OsF2I2 in Cmmm by HSE (remark: doubtful: the result may have an error that comes from the set-up or the analysis) => largest local spin magnetic moment μ_spin 1.151 μB
monoclinic CH7N7O4 in No. 7, +2.4% biaxial strain parallel to (001) by r2SCAN+D3(BJ) (remark: doubtful) => electron effective mass 7.94 m0
tetragonal HgInGa4Se8 in No. 111, +1% biaxial strain parallel to (001) by OFR2 => density of states N(E) averaged over approximately E_F ± 0.4 eV 0.263 states/eV per atom
orthorhombic Mn3Al5 in No. 65, +1.5% biaxial (001) strain at constant perpendicular cell length by GGA-PBEsol => density of states N(E) averaged over approximately E_F ± 0.4 eV 0.548 states/eV per atom, largest local spin magnetic moment μ_spin 2.390 μB, strain energy E_s 4.615 meV atom⁻¹, half-trace of the in-plane stress tensor (compression negative) 3.810 GPa
monoclinic ordered AgAl0.5In0.5STe in No. 5 by GW (G0W0 from HSE06) => calculated minimum direct band gap 1.862 eV
ZnInF6 in R-3, +2.4% uniaxial strain along [0001] by r²SCAN => mean ε_trans -1.471 %
rhombohedral Sc4IrAg2Zn in No. 166, pressure: 12 GPa by GGA-PBEsol => density of states N(E) averaged over approximately E_F ± 0.2 eV 0.718 states/eV per atom
cubic ordered Sn0.5Ge0.5Se in No. 227 by HSE (remark: doubtful: it includes the strain energy of another functional's geometry) => relative energy vs. R-3m ordering 0.094 meV atom⁻¹